Formula, Space group, Case, Functional, Remark, Result
orthorhombic SnNi2Ta2, Cmmm, -, HSE, -, average volume per atom 15.4 Å3/atom
orthorhombic CrHf2N3, Immm, "ε_biax = +1.5% in the (001) plane, all other strains zero", r²SCAN, -, mean nearest-neighbour (NN) spacing 2.193 Å; d_min(Cr–first shell) 2.197 Å; distance from chromium to the furthest atom in its first coordination sphere 2.274 Å
Ca4SnTe5, I4/mmm, -, HSE, -, theoretical band gap E_g 1.04 eV
rhombohedral AlZn3Mg2, R-3m, -0.8% (0001) biaxial strain, GGA-PBEsol, without LO-TO splitting, highest-frequency Γ mode without LO–TO splitting 346 1/cm